Simulation summary

BLYP predicts that rhombohedral Bi₂RuNaO₆ (R3) has an electronic density of states near the Fermi level (within about 0.4 eV) of 0.497 states/eV per atom.